We ran DFT (r2SCAN) on RhRu2O6 in P4_2/mnm and found that its formation energy is -1.14 eV/atom.